{"compound": "Pd4Ni4Ge5Si3", "space_group": "Pm", "system": "Al substituting for Ni (next to 5 Ge, 3 Ni, 1 Pd and 1 Si), 1 in 8", "method": "GGA-PBEsol", "density of electronic states g(E) within roughly 0.4 eV on either side of the Fermi level [states/eV per atom]": 0.326}